Calculated properties

Q: What does rev-vdW-DF2 give for the elementary step SiHCl3* → SiHCl2* + Cl* on NiSi(111) (Ni/Si termination) precovered with 1.9 ethylcyclopentadienyl (EtCp) per nm² (periodic surface cell of 1.54 square nanometres) (remark: not checked against measurements)?
A: The reaction energy for separately adsorbed reactants and products is -1.49 eV.

Q: What does rev-vdW-DF2 give for the reaction Ti(C6H6)* → Ti(cyclo[CCHCHCHCHCH])* + H* on Si/Ti-terminated Ti5Si3(0001) (remark: this method puts whole depositions too far uphill; the program warned about an electronic state)?
A: The reaction energy for separately adsorbed reactants and products is -0.80 eV.

Task: estimate the r2SCAN+rVV10//rev-vdW-DF2 result for Al(C2H5)3F(ads) → Al(C2H5)2F(ads) + C2H5(ads) on Al-terminated ZrAl3-type ZrAl3(110) (remark: this method puts whole depositions too far uphill).
Answer: reaction energy for separately adsorbed reactants and products -0.47 eV

Task: estimate the RPBE//rev-vdW-DF2 result for SiClI* → SiI* + Cl* on the Si/Ti-terminated C54-TiSi2(131) surface (lattice parameters a < b < c) (remark: not checked against measurements).
Answer: reaction energy for separately adsorbed reactants and products -0.60 eV

Q: What does rev-vdW-DF2//r2SCAN+rVV10 give for the reaction SiH3(g) + Cl* → SiH3Cl(g) (abstraction by a radical) at a surface Ge atom on chlorine-passivated germanium (110) surface (1.36 nm² simulation cell) (remark: not checked against measurements; includes the strain of a crowded layer)?
A: The E(separated products) − E(separated reactants) is -1.77 eV, the reaction energy from separated reactants to adsorbed products, before desorption is -2.13 eV and the ΔE_des of the gaseous product is 0.36 eV.

Q: What does optB88-vdW//rev-vdW-DF2 give for CH2C(O)O(a) → CHC(O)O(a) + H(a) on the Rh(100) facet (remark: not checked against measurements)?
A: The reaction energy for separately adsorbed reactants and products is 0.22 eV.

Q: What does optB88-vdW//rev-vdW-DF2 give for the reaction cyclo[CH2CHCHCHCHCH]* → C6H6* + H* on Ir(100) (remark: not checked against measurements)?
A: The reaction energy for separately adsorbed reactants and products is -0.61 eV.

Q: What does RPBE//rev-vdW-DF2 give for the reaction Ti(N(CH3)2)2(NH3)(Cp)* → Ti(N(CH3)2)(NH3)(Cp)* + N(CH3)2* on N/Ti-terminated TiN(100) (remark: this method puts whole depositions too far uphill)?
A: The reaction energy for separately adsorbed reactants and products is -0.36 eV.

Task: estimate the optB88-vdW//rev-vdW-DF2 result for the decomposition of surface-bound Al(CH3)Cl to surface-bound AlCl and CH3 on aluminum-terminated Ni2Al3(10-11) (remark: this method puts whole depositions too far uphill).
Answer: reaction energy for separately adsorbed reactants and products -0.36 eV

Task: estimate the RPBE//rev-vdW-DF2 result for the reaction AlH2(N(CH3)2)* → AlH2* + N(CH3)2* on Al/Ru-terminated RuAl(110) (remark: this method puts whole depositions too far uphill).
Answer: reaction energy for separately adsorbed reactants and products 1.43 eV

Task: estimate the optB88-vdW//rev-vdW-DF2 result for MoO2I(ads) → MoOI(ads) + O(ads) on tetragonal MoSi2(110) (Mo/Si termination) (remark: this method puts whole depositions too far uphill).
Answer: reaction energy for separately adsorbed reactants and products -0.08 eV

Q: What does rev-vdW-DF2 give for the reaction HfCpCl3* + H* → HfCl3* + CpH* on Si-terminated HfSi(210) (axes b < c < a) (remark: this method puts whole depositions too far uphill)?
A: The reaction energy for separately adsorbed reactants and products is 0.60 eV.

Q: What does HSE06-D3(BJ)//r2SCAN+rVV10 give for the reaction O-H* + GaCl3 → O-GaCl2* + HCl (first ligand exchange) on hydroxylated bixbyite In2O3(111) with 3.4 bridging OH/nm² (1.78 nm² simulation cell) (remark: not checked against measurements; other bonds change too)?
A: The E(separated products) − E(separated reactants) is -1.27 eV, the reaction energy from separated reactants to adsorbed products, before desorption is -1.47 eV and the ΔE_des of the gaseous product is 0.20 eV.

Q: What does r2SCAN+rVV10//rev-vdW-DF2 give for the reaction Al(EtCp)(CH3)2* → Al(EtCp)(CH3)* + CH3* on Al-terminated NiAl(100) (remark: this method puts whole depositions too far uphill; an adsorbate's ring lies on the surface, and has nearly left its metal)?
A: The reaction energy for separately adsorbed reactants and products is -0.12 eV.

Q: What does rev-vdW-DF2 give for the reaction Hf(NH3)F* → Hf(NH2)F* + H* on Hf/N-terminated HfN(100) (remark: this method puts whole depositions too far uphill)?
A: The reaction energy for separately adsorbed reactants and products is -1.78 eV.

Q: What does rev-vdW-DF2 give for CH3N(CH)CH2* dissociation into CH3NCH2* and CH* on Pt(111) (remark: not checked against measurements)?
A: The reaction energy for separately adsorbed reactants and products is -0.15 eV.

Task: estimate the r2SCAN+rVV10//rev-vdW-DF2 result for the surface reaction Si(CH3)3* → Si(CH3)2* + CH3* on θ-phase CuAl2(101) (Al/Cu termination) (remark: not checked against measurements).
Answer: reaction energy for separately adsorbed reactants and products 0.13 eV

Task: estimate the rev-vdW-DF2//r2SCAN+rVV10 result for the etch step (*C)SiH3 → *CH + SiH2(g) (SiH2 leaving; once the site has reacted with 2 H2) on H/4H-SiC(0001) at a coverage of one H on every surface Si site (lateral cell size: 0.98 nm²) (remark: r2SCAN+rVV10 missed its lab check on desorption; may include the relief of strain in an etched pit; on the hexagonally stacked one of this polytype's two terraces).
Answer: energy of reaction to form the isolated products 1.27 eV

Q: What does rev-vdW-DF2//r2SCAN+rVV10 give for the reaction N-H* + SiH2(NEt2)2 → N-SiH2(NEt2)* + HNEt2 (first ligand exchange) on Si(100)-(2×1), with one NH2 and one H on each dimer, and every NH2 on the same side of the row (1.18 nm² cell) (remark: not checked against measurements; the by-product is still bonded)?
A: The reaction energy from isolated reactants to adsorbed products (before desorption) is -0.13 eV and the energy required to desorb the gaseous product is 0.33 eV.

Task: estimate the rev-vdW-DF2 result for the reaction CH3CH2I* → C2H5* + I* on Ru(0001) precovered with 9.8 O per nm² (1.02 nm² cell) (remark: not checked against measurements; the layer rearranges into a higher form than its reference, and a lower one may exist).
Answer: reaction energy for separately adsorbed reactants and products -0.60 eV

Q: What does RPBE//rev-vdW-DF2 give for the reaction SiCl(CH3)3* → SiCl(CH3)2* + CH3* on Ni(111) (remark: not checked against measurements)?
A: The reaction energy for separately adsorbed reactants and products is 0.09 eV.

Q: What does r2SCAN+rVV10//rev-vdW-DF2 give for the reaction N2O* → NO* + N* on Mo(110) precovered with 2.3 acac per nm² (1.75 nm² cell, acac: acetylacetonate) (remark: not checked against measurements; the layer rearranges into a higher form than its reference, and a lower one may exist; an adsorbed state may be short-lived; it may split as it lands; the layer has a lower arrangement that the search missed)?
A: The reaction energy for separately adsorbed reactants and products is -2.12 eV.

Q: What does rev-vdW-DF2//r2SCAN+rVV10 give for the ligand transfer F* + HCl → Cl* + HF, which hands Cl to a top Y atom (originally bonded to 3 O and 3 F) on surface-fluorinated bixbyite Y2O3(111) (F coverage: 3.1 atoms/nm²) (in-plane supercell area: 1.94 nm2) (remark: not checked against measurements; the ligand ends on another atom)?
A: The energy of reaction between the separated reactants and the separated products is -0.33 eV.

Q: What does rev-vdW-DF2//r2SCAN+rVV10 give for the etch step *Ga + *NH2 + HCl(g) → *Ga-Cl + NH3(g) (HCl turning NH2 into NH3; once the site has reacted with 1 HCl) on NH2- and H-covered (10-10) face of GaN (one NH2 on each topmost gallium, one H on each topmost nitrogen) (lateral cell size: 0.99 nm²) (remark: not checked against measurements; includes the relief of any strain from the step before; other bonds change too)?
A: The net energy change from isolated reactants to isolated products is -0.52 eV.

Task: estimate the r2SCAN+rVV10//rev-vdW-DF2 result for the reaction Al(C2H5)(acac)* → Al(acac)* + C2H5* on Al/Cu-terminated η2-CuAl(001) (axes b < c < a) (acac: acetylacetonate) (remark: this method puts whole depositions too far uphill).
Answer: reaction energy for separately adsorbed reactants and products 0.70 eV

Task: estimate the PBE0-D3(BJ) on r2SCAN+rVV10 geometries result for the reaction Si-H + H2S → Si-SH + H2 of one molecule with one Si-H bond in a-Si:H with 10 at.% H (H12Si108 model) (representative 1.49 Å Si–H bond, attacked Si with 2 H + 2 Si neighbours, leaving H with 1 Si) (remark: the same calculation in r2SCAN+rVV10 missed its lab check on reaction energies; a learned potential made the glass; some cells of the glass have a lower form).
Answer: reaction energy (relative to the gas-phase molecule and pristine glass, by-product in the gas phase, negative if exothermic) -0.63 eV

Task: estimate the rev-vdW-DF2 on r2SCAN+rVV10 geometries result for the reaction Al-O + HCl → Al-Cl + H-O of one molecule with one Al-O bond in LaAlO3 with an amorphous structure (at a representative 1.73 Å Al–O bond, attacked Al coordinated by 4 O, leaving O by 2 Al and 2 La at 84°, 118° and 131° to the bond) (remark: the same calculation in r2SCAN+rVV10 missed its lab check on reaction energies; a learned potential made the glass; other bonds change too; the search is unsure in glasses with a metal; the molecule falls apart with no barrier; the attacked bond doesn't fully break; includes a lasting rearrangement of the glass).
Answer: energy change on reaction, starting from the free gas and the gas-free glass (negative when favoured) 0.78 eV

Q: What does r2SCAN+rVV10 give for the reaction Si-O + H2S → Si-SH + H-O of one molecule with one Si-O bond in Si2N2O with an amorphous structure (at one Si–O–Si bridge of 120° chosen for a low-energy transition state and product, scissile bond 1.63 Å, 3 O and 1 N around the attacked Si, 2 Si around the leaving O) (remark: this method missed its lab check on reaction energies; a learned potential made the glass; the attacked bond doesn't fully break)?
A: The energy change on reaction, starting from the free gas and the gas-free glass (negative when favoured) is -0.05 eV.

Task: estimate the r2SCAN+rVV10//rev-vdW-DF2 result for the dissociation of SiCl2* into SiCl* and Cl* on the Si-terminated Mo3Si(110) surface precovered with 14.8 Si atoms/nm² (periodic surface cell of 1.35 square nanometres) (remark: not checked against measurements; an adsorbed state may be short-lived; the surface itself rearranges; the layer rearranges into a higher form than its reference, and a lower one may exist; the layer has a lower arrangement that the search missed).
Answer: reaction energy for separately adsorbed reactants and products 0.05 eV

Q: What does RPBE//r2SCAN+rVV10 give for the etch step (*O)SiF3 + HF(g) + NH3(g) → *OH + NH3(g) + SiF4(g) (HF breaking the last Si-O back bond, with NH3 as the proton's relay; once the site has reacted with 2 HF) on amorphous SiO2 with 4.1 OH per nm² (at a site where one Si atom starts bonded to F at 1.57, F at 1.57, F at 1.57, O at 1.59 Å, 1.45 nm² cell) (remark: not checked against measurements; a structure isn't fully relaxed; one patch of a glass that a learned potential made; one site of one small amorphous model; the surface is metastable, as it has a lower form)?
A: The energy of reaction between the separated reactants and the separated products is -0.32 eV, the E_rxn at the best site found, isolated reactants to isolated products is -0.27 eV and the reaction energy from the separated reactants to the adsorbed products, before desorption is -0.27 eV.